Simulation summary

| formula | case | functional | result |
|---|---|---|---|
| earliest transition state on the aqueous HF reaction path that cleaves the Zr-N bond of the oxidised Zr nitride surface cluster ZrF₃-NHZr(OH)₃ | 3 further explicit waters, etchant at 1 mol/L, a path on which the metal first binds the new group; at this point: Zr-F forms | ωB97M-V/SMD//B3LYP-D4 | WBI of the Zr–N bond to the leaving group 0.44; WBI(Zr–F, forming) 0.06 |
| transition state in the aqueous cleavage of the Zr-N bond of ZrF3-NH2 (a cluster model of the oxidised surface of a nitride of Zr) by water | 3 further explicit waters, in pure water, hydrolysis; at this point: Zr-N breaks | ωB97M-V/SMD//B3LYP-D4 | WBI of the Zr–N bond to the leaving group 0.11; IAO partial charge of the central Zr 1.82 e; IAO partial charge of the leaving nitrogen atom -0.84 e |